Calculated properties

C8H10Se4 [P21] by r2SCAN+D3(BJ) => calculated lowest direct bandgap 1.674 eV
Pt2GaS3 [Cm] by MACE-MPA-0 (machine-learned potential) => formation energy from the elements -0.4 eV/atom
C5H5BO4 [P21/c], -2.4% biaxial strain in the (001) plane by vdW-DF => me* 5.01 m_0
Cu2InBi3 [Amm2] by SOGGA => mean density of states in a window of roughly ±0.2 eV centred on EF 0.404 states/eV per atom
NbSn [I4/mmm], +0.8% uniaxial strain along [001] by OFR2 => calculated band gap Eg 0.0 eV
MnFe2Al3 [P4/mmm] by SevenNet-l3i5 (machine-learned potential) (remark: without LO-TO splitting) => highest optical phonon frequency at Γ 378 1/cm
CaCu3Si2 [C2/m] by DFT (r2SCAN) => formation energy from the elements -0.3 eV/atom
Sn2Cu5S7 [C2], +2.4% biaxial strain in the (100) plane by HSEsol => calculated band gap Eg 0.0 eV; vs experiment: Sn2Cu5S7 (C2): optical gap = 1.45 eV (film, direct, p-type, 5.3e20 cm-3 holes, Tauc plot)
Cu2HfSe3 [C2/m] by PET-OMat-S (machine-learned potential) => formation energy from the elements -0.7 eV/atom
Ca2Al3Ga5 [Pm] by DFT (r2SCAN) => mean density of states in a window of roughly ±0.2 eV centred on EF 0.177 states/eV per atom
BaTi4O9 [Pmmn] by GW (G₀W₀@PBE) => calculated band gap Eg 4.6 eV; vs experiment: band gap = 3.7 eV
Cu3PO4 [P-43m] by MS0 => mean density of states in a window of roughly ±0.2 eV centred on EF 0.251 states/eV per atom
CsBrF2 [R-3m] by hybrid DFT (HSE06) => mean atomic volume 32 A^3/atom
BaY2Se3 [P-3m1], C2/m order by SevenNet-0 (machine-learned potential) => mean atomic volume 28 A^3/atom
Hf2PdNi3Al2 [P3m1], -1.5% uniaxial strain along [11-20], other dimensions held by DFT (r2SCAN) => mean density of states in a window of roughly ±0.2 eV centred on EF 0.554 states/eV per atom, E_strained − E_unstrained 2.874 meV per atom, uniaxial stress (tension positive) -4.157 GPa
YP5 [P21/m], +3% uniaxial strain along [100] by hybrid DFT (HSE06) => mean atomic volume 21 A^3/atom
LiZn2GaS4 [I-42m] by DFT (PBEsol) => hole effective mass (harmonic mean over directions) 0.519 m_0
PdMn2B [Cmcm] by DFT (PBEsol) (remark: not the ground state) => mean atomic volume 10 A^3/atom
FrAg2CuTe2 [C2/m] by hybrid DFT (HSE06) => crystallographic density Dx 5.137 g/cm^3, mean distance to the closest neighbouring atom 2.789 angstrom, lattice parameter a 10.08 angstrom, cell parameter along the b axis 6.265 angstrom, cell parameter along the c axis 7.758 angstrom, β (conventional cell) 89.70 °
AsH4Br [P4/nmm] by HSE06+BSE => n_BSE(589 nm) 2.180
Al7PN2Sb4 [R3m] by DFT (r2SCAN) => crystallographic density Dx 3.921 g/cm^3, mean distance to the closest neighbouring atom 2.302 angstrom, lattice parameter a 3.958 angstrom, cell parameter along the c axis 68.83 angstrom, mean distance between the nitrogen site and the 4 closest atoms 2.209 angstrom
CaCu2Al [R-3m] by DFT (r2SCAN) => mean density of states in a window of roughly ±0.2 eV centred on EF 0.409 states/eV per atom, ⟨vF⟩ 7.754 10⁵ m/s, polycrystalline shear modulus in the Voigt-Reuss-Hill approximation 34.52 GPa, Young's modulus (Voigt–Reuss–Hill average) 87.32 GPa, C11 165.6 GPa, C12 51.00 GPa
pyrochlore Y2V2O7, at 1.5 GPa by DFT (PBEsol) => calculated band gap Eg 0.0 eV
Cu2Mo2O7 [P-1] by DFT (PBEsol) (remark: doubtful) => static relative permittivity 21